Calculated properties

PBEsol predicts that orthorhombic MgPt$_4$NiPd$_3$ in Fmm2, No. 42 has a mixing enthalpy with respect to I4/mmm MgPt$_4$Pd$_4$ and I4/mmm MgPt$_4$Ni$_4$ of 8.070 meV atom⁻¹, a ν$_{VRH}$ of 0.330, a polycrystalline P-wave velocity of 4.576 km s⁻¹, a transverse elastic wave velocity in the polycrystal of 2.305 km s⁻¹ and a Debye characteristic temperature from elastic data of 316.4 K. HSE06 gives tetragonal Al$_2$SiSe in I$\bar{4}$2d, No. 122 a C$_{44}$ of 44.84 GPa, a ν$_{VRH}$ of 0.270, a polycrystalline P-wave velocity of 6.293 km s⁻¹, a transverse elastic wave velocity in the polycrystal of 3.534 km s⁻¹ and a Debye characteristic temperature from elastic data of 409.7 K. r2SCAN+rVV10 gives cubic MgAgCuIn in F$\bar{4}$3m, No. 216 a DOS within ~0.4 eV of E$_F$ of 0.219 states/eV per atom. PET-OMat-S (machine-learned potential) predicts that As substituting for P in Pa3P4 in I-43d (1 in 16) has a substitution energy of 0.49 eV. HSE06 gives tin on the indium site in tetragonal indium phosphate (InPO$_4$) in I4$_1$/amd, No. 141 (1 in 6) (remark: doubtful) a net spin magnetization integrated over the cell of 0.500 μ_B and a max. atomic spin moment m$_s$ of 0.180 μ_B. r²SCAN gives the (100) face of tetragonal trititanium aluminide (Ti$_3$Al) in I4/mmm, No. 139 (5.9 Å film) a DOS within ~0.2 eV of E$_F$ of 1.236 states/eV per atom. r²SCAN gives tetragonal Ti$_2$Pd$_3$Ag in P4mm, No. 99 a lattice parameter a of 3.300 angstrom and a c of 8.625 angstrom. r2SCAN+rVV10 gives rhombohedral ZnMoF$_6$ in R$\bar{3}$, No. 148 a cell volume per atom of 12.5 Å³ per atom. MS-B86bl gives C substituting for Ge in orthorhombic CuGeO3 in Pmma (1 in 6) (remark: not the ground state) a net spin magnetization integrated over the cell of 1.918 μ_B and a max. atomic spin moment m$_s$ of 0.662 μ_B. r²SCAN predicts that PtAuAl4 in P4/mmm has a lattice parameter a of 4.197 angstrom and a c of 6.000 angstrom. PBEsol gives hexagonal Sc$_3$AgAl$_3$Ge$_2$(10$\bar{1}$0) surface in P$\bar{6}$2m, No. 189 (17.5 Å film) a surface formation energy of 1.28 J/m². OFR2 predicts that hexagonal Mg$_3$YSc$_3$ in P6$_3$/m, No. 176 has a DOS within ~0.4 eV of E$_F$ of 1.379 states/eV per atom.